Computed values

Ta₂BaP₂ (I4/mmm, No. 139) by PET-OMat-S (machine-learned potential) -> bulk modulus B0 79 GPa